compound; space group; system; theory; remark; result
bare Ru(0001); -; "(cyclopentadienyl)tris(dimethylamido)hafnium adsorbed on a full inhibitor layer of CF3COOH (bound by CF3COOH → C2O2F3* + ½ H2; 6.3 per nm²), less one molecule per cell,, 1.57 nm² cell, gas at 10 Pa"; transition-state theory on rev-vdW-DF2//r2SCAN+rVV10; "not checked against measurements; the adsorbed precursor is ionized, so this holds only at about one per cell; with estimated vibrations"; log10 of the fractional coverage of physisorbed or chemisorbed intact molecules in equilibrium with the gas at 250 °C, not counting reactions -8.6
aqueous equilibrium [Ru(SO4)(H2O)5]⁺ + SO4²⁻ ⇌ [Ru(SO4)2(H2O)4]⁻ + H2O; -; ligand, in any protonation state: sulfate; PBE0-D3(BJ)/SMD//B3LYP-D4 with no outer waters; "the same calculation in ωB97M-V/SMD missed its lab check; the method's mean absolute error on like measurements is 8.8 log units"; base-10 logarithm of the binding constant K at 25 °C 15.5
tetragonal (P42/nmc) Hf0.5Zr0.5O2 with Bi on 12.5% of the cation sites and compensating vacancies on 3.12% of the O sites; -; stress-free, one quasi-random Hf14Zr14Bi4O62 cell; LDA; "the same calculation in r2SCAN+rVV10 missed its lab check; the tetragonal cell is distorted, and is tetragonal only on average"; relative energy with respect to the ferroelectric Pca2_1 phase -24.6 meV per formula unit
AsGaIn≡As• near Al₂O₃ on As-terminated In₀.₅Ga₀.₅As(001); -; 1.4 Å into the In0.5Ga0.5As from interface 2, the lower As-terminated (001) face of In0.5Ga0.5As against Al2O3, total charge 0, reaction: among the atoms of As• + HF, a step that breaks As-H and forms As-H; r2SCAN+rVV10; "one path at one site in one model; the products have a lower arrangement; not checked against measurements"; energy change from the isolated neutral dangling bond and gaseous HF to the final state -1.73 eV
gaseous SnH2(OH)2⁻; -; doublet, anion of: dihydridodihydroxotin; ωB97X-D3(BJ); -; "max. bond angle H-Sn-O 161 deg; O–Sn–O angle 86 deg"
the gas-phase dissociative ionization e⁻ + RuF2Cl → RuFCl⁺ + F + 2 e⁻; -; -; r2SCAN-D4//ωB97X-D3(BJ); not checked against measurements; thermochemical reaction threshold ΔE(0 K) 13.49 eV
InGaZnO₄ in the amorphous phase; -; "In atom (with a share of the trapped electrons; neighbours O at 2.10, 2.17 and 2.22 Å; nearest metal Ga at 2.57 Å; 5.11 Å from the defect) at an O vacancy holding one H (charge -1; as H on metal; the missing O was bonded to 1 In, 1 Ga and 2 Zn; nearest metals Zn at 1.9 Å, Zn at 2.1 Å, In at 2.7 Å, Ga at 2.7 Å and Zn at 3.1 Å)"; r2SCAN; "such values missed their lab check, which had only other elements; a learned potential made the glass; metals trap two of the electrons, and in HSE06 such forms are almost never as stable as charge +1"; "¹¹⁵In nuclear quadrupole coupling constant (C_Q) -337 MHz; quadrupolar asymmetry parameter ηQ 0.64"
gas-phase dissociation Si(nPr)(OMe) → Si(OMe) + nPr; -; -; ωB97M-V//ωB97X-D3(BJ); not checked against measurements; BDE(0 K) 3.03 eV
PZO; Pbam; substitutional Sn impurity at the Pb site, site 4g, CN = 4 (O), d_avg = 2.50 Å; r2SCAN with HSE06 band edges; -; "zero-phonon transition energy for electron capture by the q = +2 defect 2.27 eV; lattice relaxation energy for electron capture by the +2 charge state 1.50 eV; average vibrational quantum for electron capture by a centre of charge +2 52 meV; Huang–Rhys factor (lower bound) for electron capture in the +2 charge state 28.9; classical barrier height Eb for radiationless electron capture at defect charge +2 0.10 eV; PL band width W(300 K) for electron capture by the +2 state 0.75 eV"
[Ir(NH₃)₄(H₂O)₂]⁴⁺ in aqueous solution; -; spin-1/2 octahedral complex; ωB97M-V/SMD//B3LYP-D4 with no outer waters; -; "lowest Wiberg bond order from Ir to ammonia 0.46; highest Wiberg bond order from Ir to ammonia 0.58; Ir–O(water) Wiberg bond order 0.46"
hydroxylated β-Ga2O3(010), with 5.8 terminal OH and 5.8 bridging OH per nm²; -; "surface O atom (bonded to H and Ga, and to Hf of the adsorbate; 0.3 Å below the adsorbate-free surface's top heavy atom; one of 2 alike) beside the adsorbed product of the step O-H* + HfCl4 → O-HfCl3* + HCl, coverage 0.73 per nm²"; r2SCAN on r2SCAN+rVV10 geometries; the product may have lower forms; "atoms-in-molecules (AIM) charge on O in the ground state -1.33 e; Bader charge on core-ionised O, counting the hole's positive charge -0.82 e"
OH-terminated a-Al₂O₃ (rearranged) after substitution of Cl for 0.9 OH per nm²; -; in-plane supercell area: 1.11 nm2; r2SCAN+rVV10; one patch of a glass that a learned potential made; change in the vacuum level from the unmodified surface, with potentials aligned deep in the slab 0.31 eV